First-principles data

crystal, symmetry, case, method, remark, mean electron effective mass [m_e]
GaIn3P2Sb2, Amm2, -, HISS, -, 0.07
chlorine azide, No. 36, at 2 GPa, TASK, -, 1.65
cadmium tantalum nitride (Cd2TaN3), No. 12, "+2.4% uniaxial strain along [100], other dimensions held", GGA-PBEsol, doubtful, 0.26
Ge4RuP4, P1, -0.75% uniaxial strain along [100], r²SCAN, doubtful, 0.24
Rb8SeSTe2, No. 10, -, r²SCAN, -, 0.33
phenanthrene (C14H10), -, at 2 GPa, r²SCAN+D3(BJ), doubtful, 2.20
C24H16, No. 4, -, LDA, -, 3.57
C2H2N2Se, No. 62, -, rVV10, -, 1.36
Na2ZnSnTe4, I-4, -, GGA-PBEsol, doubtful: it relaxed to a cell whose proportions differ from the given one's by over 8%, 0.21
Ba4As2S, No. 227, -, GGA-PBEsol, -, 0.38
LiLuNiPb intermetallic, No. 216, +1.5% biaxial strain in the (001) plane, LDA, doubtful: the gap is so narrow that the bands may be inverted, 0.64
Al7PAs2Sb4, No. 160, -, GGA-PBEsol, -, 0.13
Cs3H2F, No. 139, -, GGA-PBEsol, -, 0.51
Li2TeI6, No. 148, -, mBJ, doubtful, 3.00
indium gallium aluminum nitride (In2Ga3Al3N8), No. 156, -, GGA-PBEsol, -, 0.18
RbTlCu2H4, F-43m, on the lattice of RbKCu2H4, GGA-PBEsol, -, 0.39
GaBr2I, C2/m, at 2 GPa, r²SCAN+D3(BJ), -, 0.55
C14H12Br4, No. 2, -, r²SCAN+D3(BJ)-ATM, -, 1.05
mercury zinc telluride (Hg3Zn4Te7), No. 160, R3m order with 43% unlike pairs, HLE16, -, 0.08
strontium calcium titanium oxide (SrCaTiO4), No. 63, -, HSE06, doubtful, 0.61
Ba2SiO4, P21/m, -, GGA-PBEsol, -, 0.44
Ca6SO2I6, No. 162, -, rVV10, -, 0.76
cesium potassium silver arsenide (Cs3KAg2As2), No. 6, -, TPSS, -, 0.35
Pb3CdS2Se2, No. 160, -, vdW-DF-cx, doubtful, 0.15